Computed values

Task: estimate the r2SCAN + transition-state theory with r2SCAN vibrations result for tetragonal W₅Si₃ in I4/mcm (stoichiometric compound) (remark: this method missed its lab check on diffusion in compounds; leaves out a mechanism that could be faster; a lower path may exist).
Answer: Ea of Si net-transport diffusivity (not tracer) at 300 °C, ⊥ c 6.72 eV, log10 D of Si (D in cm²/s, net transport, not tracer) at 100 °C, perpendicular to the c axis -87.6, log10 D of Si (D in cm²/s, net transport, not tracer) at 300 °C, perpendicular to the c axis -56.1, log10 D of Si (D in cm²/s, net transport, not tracer) at 400 °C, perpendicular to the c axis -47.3, frequency factor D0 for net silicon transport perpendicular to the c axis (not tracer diffusion) 1000 cm²/s and activation volume for net-transport (non-tracer) diffusion of Si in the basal plane 0.87 atomic volumes